- bare W(110), H2 adsorbed on a full inhibitor layer of bis(dimethylamino)dimethylsilane (bound by SiMe2(NMe2)2 → SiC4H12N* + C2H6N*; 1.3 per nm²), 1.48 nm² cell: transition-state theory on optB88-vdW//r2SCAN+rVV10 (remark: r2SCAN+rVV10 missed its lab check on layers' densities and losses) common logarithm of k_des in s⁻¹ for the molecularly adsorbed species leaving intact at 150 °C 11.9, common logarithm of k_des in s⁻¹ for the molecularly adsorbed species leaving intact at 250 °C 11.9, common logarithm of k_des in s⁻¹ for the molecularly adsorbed species leaving intact at 350 °C 11.8, common logarithm of k_des in s⁻¹ for the molecularly adsorbed species leaving intact at 450 °C 11.8